DFT results

Formula & Symmetry & Functional & Result \\
\hline
Cl$_4$Cs$_3$In & Cmcm & r2SCAN+rVV10 shifted to the HSE06 gap & refractive index n along [100] at λ = 589 nm 1.90; RI at 589 nm (along b) 1.86; refractive index n$_c$ at 589 nm 1.88 \\
AgHfO(PO4) & C2/c & r2SCAN shifted to the HSE06 gap & refractive index at 589 nm normal to the bc plane 1.80; RI at 589 nm (along b) 1.85; refractive index n$_c$ at 589 nm 1.91 \\
C17H11Br2NO2 & P-1 & r2SCAN+rVV10 shifted to the HSE06 gap & refractive index at 589 nm for light polarized at 29° to b 1.80; refractive index n at 43° from [100] (λ = 589 nm) 1.96; refractive index (589 nm, 15° from c) 2.48 \\
AlCa$_3$Sb$_3$ & Cmce & r2SCAN+rVV10 shifted to the HSE06 gap & refractive index n along [100] at λ = 589 nm 4.07; RI at 589 nm (along b) 3.89; refractive index n$_c$ at 589 nm 3.84 \\
Ru$_2$Sb$_2$TaV & Pm & r2SCAN shifted to the HSE06 gap & RI at 589 nm (along b) 6.56; index of refraction at 589 nm almost perpendicular to the ab-plane 6.60; refractive index n at 4° from [100] (λ = 589 nm) 6.74 \\
AgLaTe$_2$ & P$\bar{4}$2$_1$m & r2SCAN+rVV10 shifted to the HSE06 gap & RI at 589 nm (polarization ⊥ c) 3.50; refractive index n$_c$ at 589 nm 3.43 \\
O$_6$TeY$_2$ & P2$_1$/c & r2SCAN shifted to the HSE06 gap & refractive index (589 nm, 11° from c) 1.84; RI at 589 nm (along b) 1.88; refractive index n at 19° from [100] (λ = 589 nm) 1.89 \\
C$_{11}$H$_8$ClN$_3$O & P$\bar{1}$ & r2SCAN+rVV10 shifted to the HSE06 gap & refractive index at 589 nm for light polarized at 20° to b 1.55; refractive index at 589 nm for light polarized almost perpendicular to the bc plane 1.97; refractive index (589 nm, 29° from c) 2.27 \\